When the reaction Mn* + 2 Cl* + 2 HNMe2(g) → Mn vacancy + Mn(NMe2)2(g) + 2 HCl(g) at a top Mn atom (originally bonded to 5 Cl) on MnCl2(10-14) facet (surface unit cell of 1.58 nm²) is calculated with RPBE//r²SCAN+rVV10 (remark: r2SCAN+rVV10 missed its lab check on which materials etch), the overall reaction energy per atom removed is 3.67 eV.
We ran HSE06-D3(BJ)//r²SCAN+rVV10 on the etch reaction SnF4(s) + 2 PEt3(g) → SnF4(PEt3)2(g) of bulk SnF4 [I4/mmm] (remark: only r2SCAN+rVV10 has a lab check's verdict) and found that its overall reaction energy per atom removed is -1.14 eV.
We ran HSE06-D3(BJ)//r²SCAN+rVV10 on the reaction Hf* + 4 F* + Hacnac(g) → Hf vacancy + HfF3(acnac)(g) + HF(g) (acnac = 4-iminopent-2-en-2-olate) at a top Hf atom (originally bonded to 6 F; already out on the surface, 6.3 Å from its lattice site) on fluorinated (-111) facet of m-HfO2 carrying 18.3 F per square nanometre (for a reconstructed variant of the surface, lateral cell area 1.31 nm²) (remark: r2SCAN+rVV10 missed its lab check on which materials etch; the surface has many rebuilt forms, and lower ones may exist; the surface is metastable, as it has a lower form) and found that its overall reaction energy per atom removed is 2.20 eV.
We ran HSE06-D3(BJ)//r²SCAN+rVV10 on the reaction Mg* + 2 Cl* + 2 CH3COOH(g) → Mg vacancy + Mg(CH3COO)2(g) + 2 HCl(g) at a top Mg atom (originally bonded to 5 Cl) on MgCl2(10-14) facet (surface unit cell of 1.56 nm²) (remark: r2SCAN+rVV10 missed its lab check on which materials etch) and found that its overall reaction energy per atom removed is 3.06 eV.
We ran rev-vdW-DF2//r²SCAN+rVV10 on the reaction Al* + 3 F* + 3 Hacnac(g) → Al vacancy + Al(acnac)3(g) + 3 HF(g) (acnac = 4-iminopent-2-en-2-olate) at a top Al atom (originally bonded to 5 F) on (01-12) surface of α-AlF3 at its pentacoordinate site (surface unit cell of 1.92 nm²) (remark: r2SCAN+rVV10 missed its lab check on which materials etch) and found that its overall reaction energy per atom removed is 4.56 eV.
We ran RPBE//r²SCAN+rVV10 on the reaction Hf* + 4 F* + 4 Hhfac(g) → Hf vacancy + Hf(hfac)4(g) + 4 HF(g) at a top Hf atom (originally bonded to 6 F) on HfF4(-111) (1.78 nm² cell) (remark: r2SCAN+rVV10 missed its lab check on which materials etch) and found that its overall reaction energy per atom removed is 2.47 eV.
We ran r²SCAN+rVV10 on the reaction Y* + 3 F* + 2 Sn(acac)2(g) → YF(acac)2(g) + 2 SnF(acac)(g) at the added Y atom (originally bonded to 6 F) on YF3 (010) with one YF3 unit added (surface unit cell of 1.66 nm²) (remark: this method missed its lab check on which materials etch) and found that its overall reaction energy per atom removed is 1.82 eV.
When the reaction Ga* + 3 F* + en(g) → Ga vacancy + GaF3(en)(g) (en = ethylenediamine) at a top Ga atom (originally bonded to 3 F and 2 O) on fluorinated (010)-oriented beta-phase Ga2O3, fluorine areal density 11.6×10¹⁴ cm⁻² (surface unit cell of 1.37 nm²) is calculated with RPBE//r²SCAN+rVV10 (remark: not checked against measurements; the surface is metastable, as it has a lower form), the overall reaction energy per atom removed is 0.78 eV.
We ran HSE06-D3(BJ)//r²SCAN+rVV10 on the reaction Al* + 3 CH3SH(g) → Al vacancy holding 3 H + Al(SCH3)3(g) at a top Al atom (originally bonded to 3 O) on clean (0001) facet of α-Al2O3 (surface unit cell of 1.37 nm²) (remark: r2SCAN+rVV10 missed its lab check on which materials etch) and found that its overall reaction energy per atom removed is 0.30 eV.
We ran ωB97M-V//r²SCAN+rVV10 on the etch reaction CuCl(s) + HI(g) → CuI(g) + HCl(g) of CuCl bulk phase [F-43m] (remark: only r2SCAN+rVV10 has a lab check's verdict) and found that its overall reaction energy per atom removed is 1.89 eV.
When the etch reaction CuCl2(s) + CNCH3(g) → CuCl2(CNCH3)(g) of CuCl2 bulk phase [C2/m] is calculated with HSE06-D3(BJ)//r²SCAN+rVV10 (remark: only r2SCAN+rVV10 has a lab check's verdict), the overall reaction energy per atom removed is 0.77 eV.
When the reaction Sn* + 4 F* + 3 Al(CH3)3(g) → Sn vacancy + SnF(CH3)3(g) + 3 AlF(CH3)2(g) at a top Sn atom (originally bonded to 5 O and 1 F) on fluorine-terminated rutile SnO2(110) at 9.3 F nm⁻² (surface unit cell of 1.29 nm²) is calculated with RPBE//r²SCAN+rVV10 (remark: r2SCAN+rVV10 missed its lab check on which materials etch; sensitive to the slab's thickness), the overall reaction energy per atom removed is -1.49 eV.
We ran ωB97M-V//r²SCAN+rVV10 on the reaction Fe* + 3 F* + HCl(g) → Fe vacancy + FeF2Cl(g) + HF(g) at a top Fe atom (originally bonded to 5 F) on FeF3(01-12) (5-fold-coordinated site) (surface unit cell of 1.33 nm²) (remark: r2SCAN+rVV10 missed its lab check on which materials etch) and found that its overall reaction energy per atom removed is 4.64 eV.
We ran HSE06-D3(BJ)//r²SCAN+rVV10 on the reaction Co* + 2 CF3COOH(g) → Co vacancy holding 2 H + Co(CF3COO)2(g) at a top Co atom (originally bonded to 5 O) on clean CoO(100) (surface unit cell of 1.42 nm²) (remark: r2SCAN+rVV10 missed its lab check on which materials etch; a structure isn't fully relaxed) and found that its overall reaction energy per atom removed is 0.70 eV.
We ran ωB97M-V//r²SCAN+rVV10 on the reaction Mg* + 2 F* + Al(CH3)3(g) → Mg vacancy + MgF(CH3)(g) + AlF(CH3)2(g) at a top Mg atom (originally bonded to 3 O and 3 F) on fluorinated MgO(111), with 13.1 F per nm² (surface unit cell of 1.22 nm²) (remark: r2SCAN+rVV10 missed its lab check on which materials etch) and found that its overall reaction energy per atom removed is 6.81 eV.
We ran rev-vdW-DF2//r²SCAN+rVV10 on the etch reaction ScF3(s) + 3 HNMe2(g) → Sc(NMe2)3(g) + 3 HF(g) of bulk ScF3 [Pm-3m] (remark: only r2SCAN+rVV10 has a lab check's verdict) and found that its overall reaction energy per atom removed is 7.22 eV.
We ran HSE06-D3(BJ)//r²SCAN+rVV10 on the etch reaction ZnCl2(s) + 2 pyridine(g) → ZnCl2(py)2(g) (py = pyridine) of bulk ZnCl2 [Pna21] (remark: only r2SCAN+rVV10 has a lab check's verdict) and found that its overall reaction energy per atom removed is -0.47 eV.
We ran RPBE//r²SCAN+rVV10 on the reaction Co* + 2 F* + 2 SiCl4(g) → Co vacancy + CoCl2(g) + 2 SiFCl3(g) at a top Co atom (originally bonded to 5 F) on CoF2(110) facet (surface unit cell of 1.25 nm²) (remark: r2SCAN+rVV10 missed its lab check on which materials etch; its electronic state is in doubt) and found that its overall reaction energy per atom removed is 0.05 eV.
When the etch reaction ZnF2(s) + 2 iPrOH(g) → Zn(OiPr)2(g) + 2 HF(g) of ZnF2 bulk phase [P42/mnm] is calculated with rev-vdW-DF2//r²SCAN+rVV10 (remark: only r2SCAN+rVV10 has a lab check's verdict), the overall reaction energy per atom removed is 2.75 eV.
We ran rev-vdW-DF2//r²SCAN+rVV10 on the etch reaction CoCl2(s) + 2 N2H4(g) → CoCl2(N2H4)2(g) of CoCl2 bulk phase [R-3m] (remark: only r2SCAN+rVV10 has a lab check's verdict; another spin state is close in energy) and found that its overall reaction energy per atom removed is -0.46 eV.
We ran RPBE//r²SCAN+rVV10 on the etch reaction PdCl2(s) + H2(g) → PdHCl(g) + HCl(g) of PdCl2 bulk phase [Pnnm] (remark: only r2SCAN+rVV10 has a lab check's verdict) and found that its overall reaction energy per atom removed is 1.49 eV.
When the reaction Zr* + 4 F* + 4 HBr(g) → Zr vacancy + ZrBr4(g) + 4 HF(g) at a top Zr atom (originally bonded to 6 F) on amorphous ZrF4 (surface unit cell of 1.39 nm²) is calculated with HSE06-D3(BJ)//r²SCAN+rVV10 (remark: r2SCAN+rVV10 missed its lab check on which materials etch; one site of one small amorphous model), the overall reaction energy per atom removed is 3.14 eV.
When the reaction Sr* + 2 F* + NH3(g) → Sr vacancy + SrF(NH2)(g) + HF(g) at a top Sr atom (originally bonded to 7 F) on SrF2(111) facet (surface unit cell of 1.29 nm²) is calculated with ωB97M-V//r²SCAN+rVV10 (remark: r2SCAN+rVV10 missed its lab check on which materials etch), the overall reaction energy per atom removed is 8.52 eV.
We ran HSE06-D3(BJ)//r²SCAN+rVV10 on the etch reaction LaF3(s) + 2 NH3(g) → LaF(NH2)2(g) + 2 HF(g) of LaF3 bulk phase [P-3c1] (remark: only r2SCAN+rVV10 has a lab check's verdict) and found that its overall reaction energy per atom removed is 7.40 eV.
We ran r²SCAN+rVV10 on the reaction Ga* + 3 F* + 3 C2H6(g) → Ga vacancy + Ga(C2H5)3(g) + 3 HF(g) at a top Ga atom (originally bonded to 5 F) on GaF3(01-12) (5-fold-coordinated site) (surface unit cell of 2.01 nm²) (remark: this method missed its lab check on which materials etch) and found that its overall reaction energy per atom removed is 7.96 eV.
When the reaction Mg* + 2 F* + 2 Htfac(g) → Mg vacancy + Mg(tfac)2(g) + 2 HF(g) (tfac = trifluoroacetylacetonate) at a top Mg atom (originally bonded to 5 F) on MgF2(110) facet (surface unit cell of 1.58 nm²) is calculated with r²SCAN+rVV10 (remark: this method missed its lab check on which materials etch), the overall reaction energy per atom removed is 4.51 eV.
When the reaction Ni* + 2 F* + 2 CH3OH(g) → Ni vacancy + Ni(OCH3)2(g) + 2 HF(g) at a top Ni atom (originally bonded to 5 F) on NiF2(110) (1.20 nm² cell) is calculated with rev-vdW-DF2//r²SCAN+rVV10 (remark: r2SCAN+rVV10 missed its lab check on which materials etch), the overall reaction energy per atom removed is 4.04 eV.
When the reaction Ca* + 2 F* + 2 HCOOH(g) → Ca vacancy + Ca(HCOO)2(g) + 2 HF(g) at a top Ca atom (originally bonded to 7 F) on CaF2(111) (1.52 nm² cell) is calculated with HSE06-D3(BJ)//r²SCAN+rVV10 (remark: r2SCAN+rVV10 missed its lab check on which materials etch), the overall reaction energy per atom removed is 5.56 eV.
We ran ωB97M-V//r²SCAN+rVV10 on the etch reaction 1/2 Y2O3(s) + 3 HCl(g) + PEt3(g) → YCl3(PEt3)(g) + 1.5 H2O(g) of Y2O3 bulk phase [Ia-3] (remark: only r2SCAN+rVV10 has a lab check's verdict) and found that its overall reaction energy per atom removed is -0.25 eV.
When the etch reaction BaF2(s) + NH3(g) → BaF2(NH3)(g) of BaF2 bulk phase [Fm-3m] is calculated with HSE06-D3(BJ)//r²SCAN+rVV10 (remark: only r2SCAN+rVV10 has a lab check's verdict), the overall reaction energy per atom removed is 3.34 eV.
We ran r²SCAN+rVV10 on the etch reaction LaCl3(s) + 3 iPrOH(g) → La(OiPr)3(g) + 3 HCl(g) of LaCl3 bulk phase [P63/m] and found that its overall reaction energy per atom removed is 5.28 eV.
When the etch reaction PbF2(s) + CO(g) → PbF2(CO)(g) of PbF2 bulk phase [Fm-3m] is calculated with HSE06-D3(BJ)//r²SCAN+rVV10 (remark: only r2SCAN+rVV10 has a lab check's verdict), the overall reaction energy per atom removed is 2.27 eV.